Crystal  Symmetry  System  Method  Remark  Result
zinc-blende GaP  F-43m  Si on Ga's site next to interstitial H, charge 0, C3v symmetry, local vibrational mode: the 2nd highest of 4, a bend or wag of H across its bond to Si, 2-fold degenerate  PBEsol at r²SCAN's lattice  -  harmonic wavenumber (64-site cell, one k-point) 901 cm-1
As1 Ga1  -  N–Sn defect pair (N_As–Sn_Ga), charge -1, C3v symmetry, local vibrational mode: the only one, 2-fold degenerate  HSE06 at r²SCAN's lattice  -  harmonic wavenumber (64-site cell, one k-point) 606 cm-1
4H-SiC(0001) surface with each topmost Si atom terminated by one OH group  -  band of the Si-O stretch of OH bonded to Si (3 modes per cell) at the reacting site before the step O-H* + SiMe3(NMe2) → O-SiMe3* + HNMe2, in-plane cell area of 1.0 nm²  rev-vdW-DF2  an idealized termination  harmonic wavenumber (intensity-weighted mean) 843 cm-1
2H-MoS2  P63/mmc  vacancy of S next to interstitial H, 2H polytype, at the measured lattice, charge +1, C3v symmetry, local vibrational mode: the 2nd highest of 2, 2-fold degenerate  DFT (r2SCAN)  -  harmonic wavenumber 778 cm-1; harmonic wavenumber (from the fewer displacements used to compare functionals) 782 cm-1; harmonic wavenumber (D in place of the defect's H) 554 cm-1
OH-terminated α-cristobalite SiO₂(101) with 4.9 single Si-OH groups per nm²  -  band of the bend of OH bonded to Si (one mode per cell) at the reacting site after the step O-HfCl3* + H2O → O-HfCl2(OH)* + HCl (earlier: HfCl4 binds at O-H and loses Cl as HCl), in-plane cell area of 1.6 nm²  rev-vdW-DF2  such values missed their lab check in r2SCAN+rVV10; the product may have lower forms  harmonic wavenumber 870 cm-1
(0001) surface of β-Si₃N₄ bearing 6.0 NH₂ and 6.0 NH per square nanometer  -  band of the symmetric N-H stretch of weakly hydrogen-bonded NH2 bonded to Si (2 modes per cell) at the reacting site after the step N-MoF5* + NH3 → N-MoF4(NH2)* + HF (earlier: MoF6 binds at N-H and loses F as HF; one surface proton had also moved), in-plane cell area of 1.5 nm²  rev-vdW-DF2  such values missed their lab check in r2SCAN+rVV10; the product may have lower forms  harmonic wavenumber (intensity-weighted mean) 3398 cm-1
bare Si(100), with buckled dimers (p(2×2))  -  band of the skeletal bend at N bonded to two C, Hf and Si (mixed with the skeletal bend at Si bonded to N and three Si; Hf-N stretch of N bonded to two C, Hf and Si; one mode per cell) at the reacting site after the step HfCp(NMe2)3 → Hf(C5H5)(NMe2)2* + NMe2*, 1.2 nm² cell  r²SCAN+rVV10  the product may have lower forms  harmonic wavenumber 492 cm-1; harmonic wavenumber with D in place of H 453 cm-1
(001) facet of monoclinic ZrO₂ hydroxylated to 7.5 bridging OH sites per nm²  -  band of the antisymmetric C-H stretch of CH3 bonded to Si (6 modes per cell) at the reacting site after the step O-H* + SiMe3(NMe2) → O-SiMe3* + HNMe2, in-plane cell area of 1.1 nm²  DFT (PBEsol)  such values missed their lab check in r2SCAN+rVV10; the product may have lower forms  harmonic wavenumber (intensity-weighted mean) 3032 cm-1
La₂O₃(0001) (hexagonal, hydroxylated, 10.0 OH/nm²)  -  band of the O-H stretch of hydrogen-bonded OH bonded to three La (one mode per cell) at the reacting site after the step O-H* + MoO2Cl2 → O-MoO2Cl* + HCl, in-plane cell area of 1.2 nm²  r²SCAN+rVV10  such values missed their lab check in r2SCAN+rVV10; one of several forms of this termination; the product may have lower forms  harmonic wavenumber 3743 cm-1; harmonic wavenumber with D in place of H 2725 cm-1
Al1 As1  -  C–Te defect pair (C_As–Te_As), charge 0, Cs symmetry, local vibrational mode: the highest of 13 found about its light atoms, mainly a stretch of Al-C  DFT (r2SCAN)  further local modes may be missing  harmonic wavenumber 647 cm-1; harmonic wavenumber (64-site cell, one k-point) 639 cm-1; harmonic wavenumber (¹³C in place of ¹²C at the defect's C) 626 cm-1
In1 P1  -  N–vacancy defect pair (N_P–V_P), charge +1, C1 symmetry, local vibrational mode: the 2nd highest of 3  HSE06 at r²SCAN's lattice  the structure may be metastable in r2SCAN  harmonic wavenumber (64-site cell, one k-point) 428 cm-1
Ge(110) slab with H atoms on the remaining surface sites  -  band of the Ge-H stretch of GeH bonded to three Ge (one mode per cell) beside the reacting site before the step SiH4(g) → SiH3* + H* (at two bonded surface atoms (bare Ge and bare Ge)), in-plane cell area of 1.4 nm²  rev-vdW-DF2  -  harmonic wavenumber 1924 cm-1
hydroxylated (0001) surface of α-Al₂O₃ at a bridging OH coverage of 15.3 nm⁻²  -  band of the O-H stretch of hydrogen-bonded OH bonded to two Al (the lower in wavenumber of 2 such; one mode per cell) at the reacting site after the step O-H* + SiPh(OMe)3 → O-SiPh(OMe)2* + MeOH, in-plane cell area of 1.4 nm²  DFT (PBEsol)  such values missed their lab check in r2SCAN+rVV10; the product may have lower forms  harmonic wavenumber 3401 cm-1
cubic Y₂O₃  Ia-3, no. 206  Si–Zr defect pair (Si_Y–Zr_Y), charge -1, C1 symmetry, local vibrational mode: the highest of 2 found about its light atoms, mainly a stretch of O-Si  PBEsol at r²SCAN's lattice  its lab check passed, but had no case like this  harmonic wavenumber 714 cm-1
clean Rh(111)  -  band of the rock of CH3 bonded to Al (mixed with the Al-C stretch of CH3 bonded to Al; 2 modes per cell) at the reacting site after the step AlMe3 → AlMe2* + Me*, in-plane cell area of 1.0 nm²  r²SCAN+rVV10  such values missed their lab check in r2SCAN+rVV10; the product may have lower forms  harmonic wavenumber (intensity-weighted mean) 651 cm-1; harmonic wavenumber with D in place of H 511 cm-1
ordered Hf₀.₅Zr₀.₅O₂  Pc, no. 7  Al–C defect pair (Al_Hf–C_O), polar orthorhombic phase, Hf and Zr in alternate (001) planes, charge 0, at a 3-fold site of O, C1 symmetry, local vibrational mode: the 2nd highest of 2  PBEsol at r²SCAN's lattice  its lab check passed, but had no case like this; may lie within the host's longitudinal optical band  harmonic wavenumber 809 cm-1
clean Ir(111)  -  band of the antisymmetric N-C stretch of CH3 bonded to N (mixed with the rock of CH3 bonded to N; the lower in wavenumber of 2 such; one mode per cell) at the reacting site before the step SiMe3* → SiMe2* + Me* (earlier: SiMe3(NMe2) dissociates at its bond to NMe2), in-plane cell area of 1.0 nm²  r²SCAN+rVV10  such values missed their lab check in r2SCAN+rVV10  harmonic wavenumber 1010 cm-1; harmonic wavenumber with D in place of H 795 cm-1
hydroxylated wz-ZnO(0001) with 5.6 OH per nm² in bridging positions  -  band of the bend of OH bonded to Hf and Zn (the higher in wavenumber of 2 such; one mode per cell) at the reacting site after the step O-H* + HfCl4 → O-HfCl3* + HCl, in-plane cell area of 1.1 nm²  rev-vdW-DF2  such values missed their lab check in r2SCAN+rVV10; the slab has an unscreened polarization field; the product may have lower forms  harmonic wavenumber 1279 cm-1
clean Cu(111)  -  band of the N-C stretch of C bonded to two C and N (mixed with the C-C stretch of CH bonded to two C; one mode per cell) at the reacting site after the step aniline → NHPh* + H* (aniline dissociates at a bond to H), in-plane cell area of 0.9 nm²  DFT (PBEsol)  such values missed their lab check in r2SCAN+rVV10; the product may have lower forms  harmonic wavenumber 1224 cm-1
Ga1 N1  -  As–Be defect pair (As_N–Be_Ga), charge +1, Cs symmetry, local vibrational mode: the 2nd highest of 7  HSE06 at r²SCAN's lattice  the structure may be metastable in r2SCAN; the structure changed as it relaxed; may lie within the host's longitudinal optical band  harmonic wavenumber 774 cm-1
clean Ru(0001)  -  band of the antisymmetric N-C stretch of CH3 bonded to N (the highest in wavenumber of 3 such; one mode per cell) at the reacting site after the step Ti(NMe2)4 → Ti(NMe2)3* + NMe2*, in-plane cell area of 1.0 nm²  rev-vdW-DF2  such values missed their lab check in r2SCAN+rVV10; the product may have lower forms  harmonic wavenumber 1144 cm-1
(10-10) surface of AlN with one OH group bonded to each outermost aluminum and one hydrogen atom to each outermost nitrogen  -  band of the Al-O stretch of O bonded to Al and Hf (mixed with the Hf-O stretch of O bonded to Al and Hf; one mode per cell) at the reacting site after the step O-H* + Hf(NMe2)4 → O-Hf(NMe2)3* + HNMe2, in-plane cell area of 0.9 nm²  r²SCAN+rVV10  noisy force constants; the product may have lower forms  harmonic wavenumber 901 cm-1; harmonic wavenumber with D in place of H 908 cm-1
Ga1 Sb1  -  Be–vacancy defect pair (Be_Ga–V_Sb), charge +2, C3v symmetry, local vibrational mode: the highest of 2, 2-fold degenerate  HSE06 at r²SCAN's lattice  -  harmonic wavenumber (64-site cell, one k-point) 527 cm-1
clean W(110)  -  band of the skeletal bend at C bonded to O and three W (mixed with the W-C stretch of C bonded to O and three W; skeletal bend at W bonded to C, O and 10 W; one mode per cell) at the reacting site after the step Ru(dmbd)(CO)3 → Ru(dmbd)(CO)2* + CO* (dmbd = 2,3-dimethylbutadiene), in-plane cell area of 1.1 nm²  r²SCAN+rVV10  such values missed their lab check in r2SCAN+rVV10; the product may have lower forms  harmonic wavenumber 345 cm-1; harmonic wavenumber with D in place of H 344 cm-1